Simulation summary

formula & case & method & remark & result \\
\hline
reaction SiHCl3* → SiCl3* + H* on Si-terminated IrSi(011) (axes b < a < c) precovered with 3.8 PF3 per nm² & 1.57 nm² cell & harmonic transition-state theory on RPBE//rev-vdW-DF2 & may be too fast, as any rise to the separated fragments isn't counted & log10 of the reactive sticking probability at 300 °C, assuming no blocking by the layer -18.7 \\
reaction Rh(MeCp)(chd)* → Rh(cyclo[CH2CHCHCHCHCH])(MeCp)* + H* on Rh(100) & chd: 1,3-cyclohexadiene & harmonic transition-state theory on RPBE//rev-vdW-DF2 & a lower path, on which other bonds change too, may exist & log₁₀ of the surface reaction probability per collision from the gas phase at 300 °C -13.4 \\
reaction SiH2Cl2* → SiHCl2* + H* on Si-terminated TaSi2(10-12) precovered with 7.9 CH3O per nm² & 1.53 nm² cell & harmonic transition-state theory on RPBE//rev-vdW-DF2 & the layer has a lower arrangement that the search missed; the surface itself rearranges; counts from the reactant's rearranged layer; the top may be too high, as its layer is in a higher form than the reactant's; the search may have missed a lower arrangement of the layer; may include a further rebuilding of the surface; the barrier may be too low, as DFT didn't follow the whole path & log10 of the reactive sticking probability at 300 °C, assuming no blocking by the layer -24.5 \\
the reaction (CH3)2NNH2* → CH3N(CH2)NH2* + H* on Ru(0001) precovered with 2.9 CH2CHCH2 per nm² & 1.02 nm² cell & harmonic transition-state theory on RPBE//rev-vdW-DF2 & any barrier to entering the layer is left out; may be too fast, as any rise to the separated fragments isn't counted & log10 of the reactive sticking probability at 300 °C, assuming no blocking by the layer -18.6 \\
reaction Pt(CH3)2(CO)2* → Pt(CH3)(CO)2* + CH3* on Si-terminated PtSi(011) (axes b < a < c) precovered with 17.7 Pt per nm² & 1.58 nm² cell & harmonic transition-state theory on RPBE//rev-vdW-DF2 & may be too fast, as any rise to the separated fragments isn't counted & log₁₀ of the surface reaction probability per collision from the gas phase at 300 °C -3.9 \\
reaction TiCpCl3* → TiCpCl2* + Cl* on Al-terminated γ-TiAl(110) precovered with 6.6 H per nm² & 1.37 nm² cell & harmonic transition-state theory on optB88-vdW//rev-vdW-DF2 & the same calculation in rev-vdW-DF2 missed its lab check on clean surfaces' barriers; counts from the reactant's rearranged layer; the top may be too high, as its layer is in a higher form than the reactant's; may be too fast, as any rise to the separated fragments isn't counted & log10 of the reactive sticking probability at 300 °C, assuming no blocking by the layer 0.0 \\
Si3H8(ads) → SiH3SiHSiH3(ads) + H(ads) on Mo3Si(110) (Si termination, O precoverage 17.0 nm⁻²) & 1.35 nm² cell & harmonic transition-state theory on optB88-vdW//rev-vdW-DF2 & the same calculation in rev-vdW-DF2 missed its lab check on clean surfaces' barriers; the layer has a lower arrangement that the search missed; the saddle has no imaginary mode on a rigid slab; the surface itself rearranges; counts from the reactant's rearranged layer; the top may be too high, as its layer is in a higher form than the reactant's; the search may have missed a lower arrangement of the layer; may include a further rebuilding of the surface; may be too fast, as any rise to the separated fragments isn't counted & log10 of the reactive sticking probability at 300 °C, assuming no blocking by the layer -11.4 \\
the reaction MoCl4* → MoCl3* + Cl* on Si-terminated tetragonal MoSi2(112) precovered with 5.6 I per nm² & 1.24 nm² cell & harmonic transition-state theory on optB88-vdW//rev-vdW-DF2 & the same calculation in rev-vdW-DF2 missed its lab check on clean surfaces' barriers; the barrier may be too high, as the path starts above the reactants' lowest state; the saddle has no imaginary mode on a rigid slab; the surface itself rearranges; the layer rearranges into a higher form than its reference, and a lower one may exist; the search may have missed a lower arrangement of the layer; may be too fast, as any rise to the separated fragments isn't counted & log10 of the reactive sticking probability at 300 °C, assuming no blocking by the layer -9.6 \\
reaction Sc(Me-amd)Cp2* → Sc(Me-amd)(Cp)* + (Cp)* on Al/Sc-terminated Al3Sc(111) precovered with 2.0 (Cp) per nm² & 2.03 nm² cell, Me-amd: N,N'-dimethylacetamidinate & harmonic transition-state theory on r2SCAN+rVV10//rev-vdW-DF2 & the same calculation in rev-vdW-DF2 missed its lab check on clean surfaces' barriers; the path may rise further; any barrier to entering the layer is left out; only an estimate, as no saddle converged; may be too fast, as any rise to the separated fragments isn't counted & log10 of the reactive sticking probability at 300 °C, assuming no blocking by the layer -4.8 \\
reaction AlI3* → AlI2* + I* on Al-terminated Al3Ta(110) precovered with 8.6 CH3O per nm² & 1.4 nm² cell & harmonic transition-state theory on r2SCAN+rVV10//rev-vdW-DF2 & the same calculation in rev-vdW-DF2 missed its lab check on clean surfaces' barriers; the layer has a lower arrangement that the search missed; the surface itself rearranges; only an estimate, as no saddle converged; may be too fast, as any rise to the separated fragments isn't counted & log10 of the reactive sticking probability at 300 °C, assuming no blocking by the layer -8.0 \\
reaction Ni(acac)2* → Ni(CH3C(O)CHC(CH2)O)(acac)* + H* on Ni/Si-terminated NiSi(111) precovered with 2.6 N(CH3)2 per nm² & 1.54 nm² cell, acac: acetylacetonate & harmonic transition-state theory on rev-vdW-DF2 & this method missed its lab check on clean surfaces' barriers; a lower path, on which other bonds change too, may exist; only an estimate, as no saddle converged; may be too fast, as any rise to the separated fragments isn't counted & log10 of the reactive sticking probability at 300 °C, assuming no blocking by the layer -11.4 \\
dissociation of adsorbed HCOOH into adsorbed CHOH and O on Ir(211) with 1.6 preadsorbed Cp ligands per nm² & 1.82 nm² cell & harmonic transition-state theory on rev-vdW-DF2 & this method missed its lab check on clean surfaces' barriers; any barrier to entering the layer is left out & log10 of the reactive sticking probability at 300 °C, assuming no blocking by the layer -0.6 \\